Calculated properties

trinickel aluminide (#225) by PBEsol+DMFT → largest lasting moment of a d shell in the paramagnet 0.184 μB, largest instantaneous moment of a d shell 1.016 μB, mass enhancement of the quasiparticles 1.570
GeSc2STe3 (#160) by rVV10 → formation energy -1.0 eV/atom
InSbS3 (Cmc21) by vdW-DF3-opt2 → volume 24 Å³/atom
Ba2BiSbO5 (#4) by MACE-MPA-0+D3(BJ) (machine-learned potential) → volume 18 Å³/atom
Nb5Mo3 (#123) by PET-OMat-S (machine-learned potential) → bulk modulus 198 GPa
Ca2TiO4 (#139) by HSE06+BSE → refractive index at 589 nm with excitons 2.227
Pb3Zn2S5 (R-3m) by r²SCAN → calculated smallest direct gap 1.074 eV
GaIn4P2As3 (Imm2), +3% biaxial strain in the (001) plane by HISS → volume 26 Å³/atom
Mg2Cd4SeS3Te2 (#1) by r²SCAN → shear modulus (Hill average) 16.21 GPa, Young's modulus (Hill average) 43.92 GPa, highest zone-centre vibration of the computed cell 338.5 cm⁻¹, energy of mixing from MgCd2S2Te and MgCd2Se2Te in the Imm2 structure 1.399 meV/atom, Poisson's ratio (Hill average) 0.355, longitudinal speed of sound in a polycrystal 3.974 km/s
ScHfTaO6 (#102), +1.5% uniaxial strain along [100] by GGA-PBEsol → lowest optical phonon at the zone centre (negative if imaginary) 60.54 cm⁻¹, mean electronic relative permittivity 5.134, long-wavelength refractive index (mean over directions) 2.266
PtNiSi4 (R-3m) by OFR2 → density of states within about 0.2 eV of the Fermi level 0.314 states/eV per atom
TlAsF6 (R-3), +1.5% biaxial strain in the (11-20) plane by GGA-PBEsol → lowest optical phonon at the zone centre (negative if imaginary) 27.51 cm⁻¹, mean electronic relative permittivity 2.395, long-wavelength refractive index (mean over directions) 1.548